Calculated properties

Within PET-OMAD-S+D3(BJ) (machine-learned potential), ZrSi$_{7}$C$_{8}$ [#6] is found to have a formation enthalpy of -0.2 eV per atom.

Within PBE+U, CrNa$_{2}$GeO$_{5}$ [#18] is found to have a calculated k-mesh bandgap (can be wider than the actual bandgap, values under 0.1 eV given as 0) of 1.14 eV.

Zn2VAs2O9 [I4cm] was studied in DFT (r2SCAN), where its max. atomic spin moment m$_{s}$ equals 1.080 Bohr magnetons.

Within PET-MAD-S 1.6 (machine-learned potential), an atomically thin sheet of GeI$_{2}$ (remark: without LO-TO splitting) is found to have a highest-frequency Γ mode without LO–TO splitting of 184 cm⁻¹.